First-principles data

ScHfSn (100) surface (#129), 12.5 Å film
functional: hybrid DFT (HSE06)
remark: doubtful: it includes the strain energy of another functional's geometry
surface energy σ: 1.68 J m⁻²

ordered Hf4.5Ti0.5N2 (#1), far pair
functional: hybrid DFT (HSE06)
N(E) within ~0.4 eV of EF: 0.400 states/eV per atom